Simulation summary

r2SCAN ΔSCF gives Ca on Zr's site next to Ta on Zr's site in monoclinic ZrO2 (P21/c) (charge -1, atom: Ta with 7 O at 1.86 to 2.26 Å, part of the defect) (remark: such values missed their lab check, which had only other elements; the frozen core may make Ta's shifts 10 to 20% too large) a Ta 4f binding energy minus that of tantalum substituting for zirconium in charge state +1 of -0.46 eV, an initial-state component of the Ta 4f XPS chemical shift, referenced to tantalum substituting for zirconium in the +1 charge state of -0.51 eV and a final-state contribution to the Ta 4f core-level shift relative to Ta on the Zr site in charge state +1 of 0.05 eV.